Calculated properties

When Ru(hfac)2(CO)2 adsorbed on Ru(0001) precovered with 13.2 Al per nm² (1.59 nm² cell, hfac: hexafluoroacetylacetonate) is calculated with optB88-vdW//rev-vdW-DF2 (remark: the same calculation in rev-vdW-DF2 missed its lab check on clean surfaces; the surface itself rearranges; an adsorbed state may be short-lived; the search may have missed a lower arrangement of the layer; the clean surface was searched harder than the layer), the change in adsorption energy relative to the clean surface (positive = weaker binding) is 0.47 eV.
We ran RPBE//rev-vdW-DF2 on Ir(Me-amd)(CO)2 adsorbed on Ir(111) precovered with 6.2 CN per nm² (1.61 nm² cell, Me-amd: N,N'-dimethylacetamidinate) (remark: the same calculation in rev-vdW-DF2 missed its lab check on clean surfaces; the layer rearranges into a higher form than its reference, and a lower one may exist; the search may have missed a lower arrangement of the layer; it binds differently on the clean surface) and found that its change in adsorption energy relative to the clean surface (positive = weaker binding) is -1.55 eV.